Simulation summary

We ran HSE06 on H interstitial close to the Ge(001)/GeO2 interface (depth of 0.3 Å in amorphous GeO2 from interface 1, 1 O neighbor(s) in charge state +1, 1 Ge neighbor(s) in charge state -1) (remark: one site in one model; the H stays a proton, with its electrons on the stack's own atoms; this method missed its lab check) and found that its A_iso(73Ge) of the atom with the highest spin population, q = 0 is -194.5 MHz.

We ran HSE06 on an O vacancy with added 2 H near the interface of HfO2 on Ge(001) (0.4 Å into the amorphous HfO2 from interface 1, the upper (001) face of Ge against HfO2) (remark: one site in one model; the passivant doesn't stay bonded at the defect; this method missed its lab check) and found that its A_iso(73Ge) of the atom with the highest spin population, q = +3 is -117.4 MHz.